Computed values

Crystal	Case	Method	Remark	Result
hydroxylated (001) surface of monoclinic HfO2 with 7.6 bridging OH groups per nm²	N atom (in C7H11HfN; bonded to 2 C and Hf, and to Hf of the surface) of the adsorbed product of the step O-H* + O-Hf(C5H5)(NMe2)2* → (O)2Hf(C5H5)(NMe2)* + HNMe2 (earlier: HfCp(NMe2)3 binds at O-H and loses NMe2 as HNMe2), adsorption density 0.95 nm⁻²	HSE06 ΔSCF on r2SCAN+rVV10 geometries	its lab check passed, but had no case like this; the product may have lower forms	BE(N 1s) relative to E_vac of the surface prior to adsorption (single-line experimental calibration) 403.09 eV
β-Si3N4(0001) with 6.0 NH2 and 6.0 NH per nm²	N atom (in C12H29N3Ta; bonded to 2 C and Ta; one of 2 alike) of the adsorbed product of the step N-H* + Ta(NtBu)(NEt2)3 → N-Ta(NtBu)(NEt2)2* + HNEt2, coverage 0.67 per nm²	HSE06 ΔSCF on r2SCAN+rVV10 geometries	its lab check passed, but had no case like this; the product may have lower forms	BE(N 1s) relative to E_vac of the surface prior to adsorption (single-line experimental calibration) 402.08 eV; nitrogen 1s core-electron binding energy shift (ΔCEBE) from the same level in the substrate 1.64 eV